First-principles data

Formula & Case & Theory & Remark & Result \\
\hline
Mo 2-atom cluster on dimerized Si(100)-(2×1) carrying a single H on every dimer atom & lowest-energy motif found, surface reactions not excluded & rev-vdW-DF2 & the same calculation in r2SCAN+rVV10 missed its lab check; an atom lies within the surface; it reacts with the surface, and a lower structure may well be missing & binding energy per atom against isolated adatoms (positive if bound) 0.67 eV \\
amorphous SiO2 with a methylated surface, used as a model of SiOCH, having 2.8 Si-CH3 and 1.4 OH per square nanometer & reaction C4H10O3P* + H* → BuPO3H2 at a full inhibitor layer of butylphosphonic acid (bound by BuPO3H2 + OH* → PC4H10O3* + H2O; 0.7 per nm²), surface cell area 1.45 nm² & r²SCAN+rVV10 & one patch of a glass that a learned potential made; the saddle may be that of another motion; the slab may have a lower form & Bader charge of the reacting Si atom at the transition state 3.33 e; Bader charge of the reacting H atom at the transition state 0.61 e \\